First-principles data

RbNa2Bi [Pmmn], (100) surface, 10.9 Å film / r²SCAN / conduction band minimum below the vacuum level 2.81 eV